formula	symmetry	method	calculated least direct gap [eV]
SrI₂	#62	DFT-HSE06	4.70